{"compound": "galena (PbS)", "system": "Cl(i)", "method": "DD-RSH-CAM", "remark": "the guest may have taken a host atom's site", "nearest-neighbor Cl-Pb distance (charge state +1) [Å]": 3.04}